Calculated properties

In₇P₂As₅ (R3m, No. 160) was studied in vdW-DF-cx (remark: doubtful: it includes the strain energy of another functional's geometry), where its E_f equals -0.2 eV per atom. Sc₃Co₂PdAg₃Zn₃ (Imm2, No. 44) was studied in PET-OMat-S (machine-learned potential), where its Hill-averaged shear modulus GH equals 18.34 GPa, its Hill-averaged Young's modulus equals 51.52 GPa, its highest phonon frequency at q = 0 for the cell used in the calculation equals 232.4 cm^-1, its ΔH_mix relative to ScPdAgZn (F4̄3m) and ScCoAgZn (F4̄3m) equals -3.918 meV atom⁻¹, its Voigt-Reuss-Hill Poisson ratio ν_VRH equals 0.405 and its longitudinal wave speed cL in a polycrystal equals 3.911 km s⁻¹. PdTl₂F₆ (Fm3̄m, No. 225) (-1.5% strain applied along the [110] axis) was studied in DFT-HSE06, where its calculated minimum vertical band gap equals 3.041 eV. Within PET-OMAD-S (machine-learned potential), HfTi₃N₄ (Pmmm, No. 47) is found to have a cell volume per atom of 10 Å3/atom. BaGaBi (P3m1, No. 156) was studied in DFT-r2SCAN, where its E_f equals -0.7 eV per atom. Within PET-MAD-S 1.6 (machine-learned potential), V₅Cu (Cmmm, No. 65) is found to have an E_f of 0.1 eV per atom. HfNi₅Al₄ (P4/mmm, No. 123) was studied in r2SCAN+rVV10, where its cell volume per atom equals 12 Å3/atom. NaRhSe₂ (R3m, No. 160) was studied in DFT-HSE06, where its E_f equals -0.9 eV per atom.